Simulation summary

With G0W0@ωB97X-D3(BJ)//ωB97X-D3(BJ), we obtain for gaseous InMe(NH3) (name: ammine(methyl)indium) (remark: not checked against measurements) a binding energy of occupied level 2 (counted from the highest, with levels of like energy grouped) of 10.4 eV, a binding energy of occupied level 3 (counted from the highest, with levels of like energy grouped) of 12.6 eV, a binding energy of occupied level 4 (counted from the highest, with levels of like energy grouped) of 12.9 eV, a binding energy of occupied level 5 (counted from the highest, with levels of like energy grouped) of 12.9 eV, a binding energy of occupied level 6 (counted from the highest, with levels of like energy grouped) of 17.4 eV and a binding energy of occupied level 7 (counted from the highest, with levels of like energy grouped) of 20.7 eV.

Calculations on gaseous ZnMe(SiH3) (name: methyl(silyl)zinc) with G0W0@ωB97X-D3(BJ)//ωB97X-D3(BJ) (remark: not checked against measurements) yield a binding energy of occupied level 2 (counted from the highest, with levels of like energy grouped) of 11.5 eV, a binding energy of occupied level 3 (counted from the highest, with levels of like energy grouped) of 12.2 eV, a binding energy of occupied level 4 (counted from the highest, with levels of like energy grouped) of 13.6 eV, a binding energy of occupied level 5 (counted from the highest, with levels of like energy grouped) of 16.6 eV, a binding energy of occupied level 6 (counted from the highest, with levels of like energy grouped) of 17.0 eV and a binding energy of occupied level 7 (counted from the highest, with levels of like energy grouped) of 17.7 eV.

With G0W0@ωB97X-D3(BJ)//ωB97X-D3(BJ), we obtain for gaseous ZnMe(SiCl3) (name: methyl(trichlorosilyl)zinc) (remark: not checked against measurements) a binding energy of occupied level 2 (counted from the highest, with levels of like energy grouped) of 11.5 eV, a binding energy of occupied level 3 (counted from the highest, with levels of like energy grouped) of 11.6 eV, a binding energy of occupied level 4 (counted from the highest, with levels of like energy grouped) of 11.9 eV, a binding energy of occupied level 5 (counted from the highest, with levels of like energy grouped) of 12.6 eV, a binding energy of occupied level 6 (counted from the highest, with levels of like energy grouped) of 13.8 eV and a binding energy of occupied level 7 (counted from the highest, with levels of like energy grouped) of 14.0 eV.

With G0W0@ωB97X-D3(BJ)//ωB97X-D3(BJ), we obtain for gaseous SbH2Ph (name: dihydrido(phenyl)antimony) (remark: not checked against measurements) a binding energy of occupied level 2 (counted from the highest, with levels of like energy grouped) of 9.3 eV, a binding energy of occupied level 3 (counted from the highest, with levels of like energy grouped) of 11.0 eV, a binding energy of occupied level 4 (counted from the highest, with levels of like energy grouped) of 12.0 eV, a binding energy of occupied level 5 (counted from the highest, with levels of like energy grouped) of 12.3 eV, a binding energy of occupied level 6 (counted from the highest, with levels of like energy grouped) of 12.8 eV and a binding energy of occupied level 7 (counted from the highest, with levels of like energy grouped) of 13.6 eV.